Simulation summary

titanium nickel silicide (TiNiSi₂) (space group P4/nmm, #129) was studied in DFT (LDA), where its ΔE_f equals -0.69 eV per atom. Sn2TeSe6 (space group C2/m) was studied in rVV10, where its ΔE_f equals -0.19 eV per atom. Within PET-OMAD-S (machine-learned potential), Sc6SnSi2Te3 (space group C2/m) is found to have a ΔE_f of -0.96 eV per atom. Ge₂SO₃ (space group P2₁, #4) was studied in hybrid DFT (HSE06), where its ΔE_f equals -1.30 eV per atom. Within optPBE-vdW, strontium gold germanide (SrAu₂Ge₂) (space group I4/mmm, #139) is found to have a ΔE_f of -0.45 eV per atom. Within GAM, rubidium barium phosphide (RbBaP) (space group P6₃/mmc, #194) is found to have a ΔE_f of -0.27 eV per atom. Within MACE-MPA-0 (machine-learned potential), YOs2GeAs (space group I4mm) is found to have a ΔE_f of -0.43 eV per atom. Within TPSS, tantalum aluminum nitride (TaAlN) (space group P4/nmm, #129) is found to have a ΔE_f of -0.59 eV per atom. Within SG4, BaGaGeF (space group P4/nmm) is found to have a ΔE_f of -1.69 eV per atom. Within DFT-PBEsol, Al₅N₂P₂As (space group Imm2, #44) is found to have a ΔE_f of -0.68 eV per atom. Zn₂Cd₃SeS₄ (space group Cm, #8) was studied in DFT (r2SCAN), where its ΔE_f equals -0.86 eV per atom. Within PBEsol+D3(BJ), Mg2Ga2Se5 (space group P-3m1) (remark: doubtful: it includes the strain energy of another functional's geometry) is found to have a ΔE_f of -0.85 eV per atom. Within WC, palladium selenide (Pd₃Se₂) (space group R32, #155) is found to have a ΔE_f of -0.21 eV per atom. Within rVV10, Ga₃AlAs₂Sb₂ (space group P3m1, #156) (remark: doubtful: it includes the strain energy of another functional's geometry) is found to have a ΔE_f of -0.21 eV per atom. InAl₃SbAs₃ (space group Pm, #6) was studied in optB88-vdW (remark: doubtful: it includes the strain energy of another functional's geometry), where its ΔE_f equals -0.38 eV per atom. intermetallic TaOsRh₂ (space group P4/mmm, #123) was studied in MACE-MPA-0 (machine-learned potential), where its ΔE_f equals -0.43 eV per atom. Within vdW-DF-cx, intermetallic RhPtAl₂ (space group Cmmm, #65) is found to have a ΔE_f of -1.00 eV per atom. Within MS-B86bl, CsZnI3 (space group Cmc21) (remark: doubtful: it includes the strain energy of another functional's geometry) is found to have a ΔE_f of -1.02 eV per atom. CsCl-type ZrZn was studied in DFT-PBEsol, where its ΔE_f equals -0.30 eV per atom. Within DFT (LDA), Ta2NbAsSb2 (space group Amm2) is found to have a ΔE_f of -0.25 eV per atom. intermetallic TiGa (space group Cmcm, #63) was studied in MS-PBEl (remark: doubtful: it includes the strain energy of another functional's geometry), where its ΔE_f equals -0.50 eV per atom. Within DFT (LDA), intermetallic Ni₅Au (space group P4/mmm, #123) (remark: doubtful: it includes the strain energy of another functional's geometry) is found to have a ΔE_f of 0.12 eV per atom. Within vdW-DF-C09, intermetallic CaYAgZn (space group F-43m, #216) is found to have a ΔE_f of -0.30 eV per atom. indium bismuth oxide (InBiO₂) (space group R-3m, #166) was studied in DFT (LDA), where its ΔE_f equals -1.37 eV per atom.